Calculated properties

According to r2SCAN+rVV10, the etch step (*O)3SiF + HF(g) → (*O)2SiF2 + *OH (HF breaking the Si-O back bond; biaxially strained by +4%) on α-cristobalite SiO2(101) with 4.9 single silanols per nm² (1.76 nm² cell) has a Si-F distance at the transition state (a bond that the reaction forms) of 1.92 Å, a O-H distance at the transition state (a bond that the reaction forms) of 1.15 Å, a scissile F–H bond length in the transition structure of 1.22 Å, a scissile Si–O bond length in the transition structure of 1.77 Å and a lower limit of the transition-state imaginary vibrational frequency of 606 1/cm.
According to r2SCAN+rVV10, the etch step (*N)2(*NH)SiCl + HF(g) + H2O(g) → (*N)2(*NH)SiF + HCl(g) + H2O(g) (HF replacing Cl, with H2O as the proton's relay) on β-Si3N4(0001) with 6.0 Cl and 6.0 NH per nm² (1.50 nm² cell) has a Si-F distance at the transition state (a bond that the reaction forms) of 1.79 Å, a O-H distance at the transition state (a bond that the reaction forms) of 1.06 Å, a Cl-H distance at the transition state (a bond that the reaction forms) of 2.03 Å, a scissile F–H bond length in the transition structure of 1.37 Å, a scissile O–H bond length in the transition structure of 1.01 Å and a scissile Si–Cl bond length in the transition structure of 2.54 Å.